{"formula": "ScMnAsO", "sg": "P4/nmm", "case": "neutral Sc self-interstitial, 32-atom cell", "xc": "r²SCAN", "remark": "doubtful", "net magnetic moment of the simulation cell (spin only) [μ_B]": 28.77}